DFT results

* aqueous-phase attack of the HF2⁻ ion that cleaves the Si–N bond of Si(NH2)2F-NHSiH3 (a cluster representing silicon nitride), associative pathway, 2 additional explicit waters, etchant concentration 1 mol/L: ωB97M-V/C-PCM//B3LYP-D4 (remark: this method missed its lab check) Gibbs energy ΔG at 25 °C of the third intermediate (an adduct) referenced to infinitely separated reactants -11.8 kJ mol⁻¹, Gibbs free energy change from the separated reactants to the fourth intermediate (an adduct) at 25 °C 21.4 kJ mol⁻¹, Gibbs free energy of TS5 (H transfer) relative to the separated reactants at 25 °C 27.5 kJ mol⁻¹, free energy of intermediate 5 (adduct) at 25 °C with respect to the separated reactants 22.1 kJ mol⁻¹, relative free energy of TS6 (Si-N scission, 25 °C, isolated reactants = 0) 21.0 kJ mol⁻¹, Gibbs energy ΔG of the post-reactive complex relative to the reactants at infinite separation (25 °C) -45.9 kJ mol⁻¹
* symmetric tilt grain boundary on the (102) plane about the [010] axis in MoSi2 (C11b structure): r²SCAN (remark: not checked against measurements; a lower structure may exist) work of separation into two free surfaces 2.83 J/m²
* pristine Mo(110), TaCl5 adsorbed on a full inhibitor layer of butanethiol (bound by BuSH → C4H9S* + ½ H2; 5.9 per nm²), less one molecule per cell,, surface cell area 1.54 nm², p = 10 Pa: transition-state theory on r2SCAN+rVV10 (remark: not checked against measurements; the adsorbed precursor is ionized, so this holds only at about one per cell; with estimated vibrations) log10(θ) at adsorption-desorption equilibrium for the intact molecule, 400 °C, reactions ignored -8.0
* InGaZnO4 in a low-density amorphous state at 5.24 g/cm³, O atom (bonded to 1 In, 1 Ga and 1 Zn; to 1 In, 1 Ga and 2 Zn without the defect; 2.22 Å from the defect) at an O vacancy holding one H (charge +1; as H on metal; the missing O was bonded to 2 In and 1 Ga; nearest metals In at 2.0 Å, Ga at 2.0 Å, In at 2.1 Å, Ga at 3.0 Å and In at 3.5 Å): LAK on r2SCAN geometries (remark: such values missed their lab check; a learned potential made the glass; the sign means little, as η is near 1) ¹⁷O quadrupole coupling constant (C_Q) -3.33 MHz
* amorphous Si3N4 with 4.3 NH2 and 4.3 NH per nm², carrying the product of Ru(chd)(CO)3 → Ru(chd)(CO)2* + CO, H2 adsorbed, 1.16 nm² cell: ωB97M-V//r2SCAN+rVV10 (remark: not checked against measurements; one patch of a glass that a learned potential made; the slab has a lower form) molecular adsorption energy, E(surface + molecule) − E(surface) − E(molecule) -0.23 eV
* Sr-doped monoclinic ZrO2 (P21/c) with Sr on 3.12% of cation sites and charge-compensating vacancies on 1.56% of O sites, epitaxially strained to the (001) plane of the polar phase at 0% biaxial strain, in its own lowest-energy orientation, single Zr31SrO63 SQS: HSE06 on r2SCAN+rVV10 geometries (remark: not checked against measurements) computed band gap (counting any defect levels) 5.24 eV
* gas-phase DI channel e⁻ + SbCl5 → 2e⁻ + SbCl4⁺ + Cl: ωB97M-V//ωB97X-D3(BJ) (remark: not checked against measurements) E_th (thermochemical, 0 K) 10.59 eV
* pristine Ru(0001), reaction Ru(PhEt)(Et-chd) → Ru(PhEt)* + Et-chd* (Ru(PhEt)(Et-chd) = (1-ethyl-1,4-cyclohexadiene)(ethylbenzene)ruthenium) at a full inhibitor layer of acetic acid (bound by AcOH → C2H3O2* + ½ H2; 7.6 per nm²), less one molecule per cell,, surface cell area 1.57 nm², p = 10 Pa: transition-state theory on rev-vdW-DF2//r2SCAN+rVV10 (remark: not checked against measurements; a surface atom is drawn up, over an unknown barrier; from a constrained structure, not a true saddle; its electronic state is in doubt; the final products' energy is unknown; with estimated vibrations) log10 of the net rate per site in s⁻¹ at 150 °C, ignoring competing reactions -87.1, log10 of the net rate per site in s⁻¹ at 250 °C, ignoring competing reactions -70.5, log10 of the net rate per site in s⁻¹ at 350 °C, ignoring competing reactions -59.2
* loss of one H atom from adsorbed CH2 to the Ir(111) surface, leaving CH* and H*: rev-vdW-DF2 (remark: the saddle is mainly another motion than the bond's breaking) breaking C-H bond distance at the TS 1.13 Å, TS imaginary mode frequency with a frozen slab (absolute value) 163 cm^-1, net charge on the adsorbate at the saddle point (Bader partitioning) -0.23 e, ZPE difference between transition state and initial state -0.04 eV
* α-quartz SiO2, As at the Si position paired with Mg at the Si position (As_{Si}–Mg_{Si}), charge state 0, total spin 1/2, approximate point group C1: r2SCAN on HSE06 geometries (remark: HSE06, which gave the structure, may spread the hole too far) sum of As atomic spin populations 0.00 electrons, sum of Mg atomic spin populations -0.01 electrons, sum of O atomic spin populations 1.01 electrons, sum of Si atomic spin populations 0.00 electrons
* InAs (F-43m) with Se on 6.25% of the As sites (1.1×10²¹ cm⁻³), periodic array of neutral dopants, at the undoped r2SCAN+rVV10 lattice, no spin-orbit coupling: r²SCAN (remark: not checked against measurements) valence-band shift ΔE_v relative to the undoped crystal, aligned at the host cores -0.123 eV, retained spectral weight at the valence band maximum (VBM) 97 %, fraction of the valence band edge state on selenium 2.9 %, CBM shift upon doping, with host-core alignment -0.137 eV, remaining spectral weight at the bottom of the conduction band 99 %, percentage contribution of selenium to the conduction band minimum (CBM) 2.1 %
* the aqueous cleavage of the Si-Ge bond of Si(GeH3)(OH)2-GeH3 (a cluster model of SiGe) by HF, 3 further explicit waters, etchant at 1 mol/L, associative path: PBE0-D3(BJ)/SMD//B3LYP-D4 (remark: this method missed its lab check; the change with temperature is unreliable; ωB97M-V's barriers for Ge and SiGe are far above those from measured etch rates) decadic logarithm of the Eyring–Polanyi rate per bond in s⁻¹ at 80 °C with etchant at 1 mol dm⁻³ 3.2
* CCC* + C* formation from the star isomer of C4* on the Al-terminated (110) surface of Al3Ti, star-C4: three bare carbon atoms around a fourth: RPBE//rev-vdW-DF2 E_a from the adsorbed reactant 0.78 eV
* hydrogenated amorphous silicon carbide (a-SiC:H, 42 at.% H, Si40C44H60 cell), reaction Si-H + H2O → Si-OH + H2 of one molecule with one Si-H bond, one bond (1.48 Å) selected as representative, nearest neighbors of the attacked Si: H 1.48 Å, C 1.87 Å, C 1.89 Å, C 1.90 Å, leaving H bonded to 1 Si: r2SCAN+rVV10 (remark: the glass is a bond-switching model) ΔZPE of the pre-reaction complex (vs. free molecule + bare glass) 0.06 eV, ZPE-corrected minus uncorrected reaction energy (relative to the free gas and the empty glass, by-product released to the gas phase) -0.16 eV
* orthorhombic nickel silicide (Ni2Si) (Pnma), random distribution of silicon vacancies, Si-site fraction 19%, overall site fraction 6.2/100: GGA-PBEsol Fermi-level DOS per atom 0.51 states/(eV atom)
* ferroelectric NbLiO3, Ce at the Li position (Ce_{Li}): DD-RSH-CAM (remark: less sure for a partly filled d or f shell; the carriers may be the host's own; a charge may not be stable; not checked against measurements) (+4/+3) charge transition level above the VBM 1.52 eV, (+4/+3) charge transition level below the CBM 4.77 eV